Task: estimate the DFT-PBEsol result for CdAl₄P₄S (Cm) (remark: doubtful).
Answer: electron effective mass m* 0.35 m₀

Task: estimate the r2SCAN+D3(BJ)-ATM result for the (001) surface of Al2V2O7 (C2/c) (9.7 Å film).
Answer: largest local magnetic moment (spin contribution) 0.926 Bohr magnetons

Q: What does DFT-r2SCAN give for the (10-10) facet of PdPtGe (P6₃mc) (14.2 Å thick layer)?
A: The average nearest-neighbour interatomic distance is 2.466 angstrom, the slab thickness between the outermost nuclei is 12.97 angstrom and the minimum atomic pair distance r_min is 2.346 angstrom.

Task: estimate the DFT-r2SCAN result for Ba substituting for Cs in Cs2MoF6 (P-3m1) (1 in 6).
Answer: energy of substitution -2.4 eV